According to r2SCAN shifted to the HSE06 gap, CuTa$_{2}$O$_{6}$ (Imm2, #44) has a direct-transition absorption onset at α = 1 × 10⁴ cm⁻¹ of 3.56 eV, a calculated absorption onset energy minus bandgap of 0.03 eV, a direct-transition absorption onset at α = 10 × 10⁴ cm⁻¹ of 3.83 eV, an absorption coefficient at 589 nm from direct transitions of 0.00 per μm and a limiting efficiency of a 0.5-micrometre-thick solar cell based on the direct absorption spectrum of 1.0 %.
According to r²SCAN, ZrV$_{2}$Al$_{4}$ (I4/mmm, #139) has a Re(ε) at 633 nm of 8.0 and an imaginary part of the relative permittivity at 633 nm of 23.
According to HSE, RbK2Mn2F7 (I4/mmm) has a maximum absolute local magnetic moment on Mn (atomic-sphere integration) of 4.23 μB.
According to r2SCAN+rVV10, Bi$_{2}$AsSe (R-3m, #166) (remark: metallic, and in good metals electrons carry most of the heat) has a Pugh's ductility index (B/G) of 4.97, a v$_{l}$ of 3.13 km s⁻¹, a transverse acoustic velocity of 1.25 km s⁻¹, a mean sound velocity v$_{m}$ of 1.41 km s⁻¹, a Debye temperature of 140 K and a κ$_{L}$,min of 0.35 W/(m K).
According to r2SCAN+U+rVV10, PbMnSn$_{2}$Cl$_{8}$ (P-1, #2) has a calculated bandgap energy of 3.24 eV.
At the r²SCAN level, Fr2YbF4 (I4/mmm) shows a reflectivity for light of wavelength 450 nm of 6 %, a reflectivity for light of wavelength 550 nm of 4 %, a reflectivity for light of wavelength 633 nm of 3 % and a reflectivity for light of wavelength 650 nm of 3 %.
At the r²SCAN level, K$_{3}$(BF$_{4}$)F$_{2}$ (Cmc2$_{1}$, #36) shows a m*$_{DOS}$ (electrons) of 0.62 m_0, a CB effective density of states at 300 K of 1.2e+19 cm^-3, a gap to the next-higher conduction band of 2.13 eV, a DOS effective mass m*$_{DOS}$ (holes) of 32 m_0, a VB effective density of states at 300 K of 4.5e+21 cm^-3 and a VB1–VB2 splitting of 0.00 eV.
At the r²SCAN level, ScRuIr2B (P4/mmm) shows a resistivity × MFP, worst axis of 19.3 ×10⁻¹⁶ Ω m².